Computed values

| compound | symmetry | system | functional | mean distance to the nearest neighbour [Å] | mean distance from the Cu site to its 12 nearest neighbours [Å] |
|---|---|---|---|---|---|
| WCu5 | P-62m | same cell size and shape as WNi5 | r2SCAN | 2.493 | 2.512 |